- tetragonal CaHf$_{2}$Rh$_{3}$ (P4/mmm): r2SCAN mean Bader charge (Ca) 1.30 e, mean Bader charge (Hf) 1.67 e, mean Bader charge (Rh) -1.55 e
- hexagonal Ca$_{4}$Cu$_{3}$Zn$_{2}$As$_{5}$ (P6$_{3}$/mmc): r2SCAN mean Bader charge (Ca) 1.44 e, mean Bader charge (Cu) -0.14 e, mean Bader charge (Zn) 0.56 e, mean Bader charge (As) -1.29 e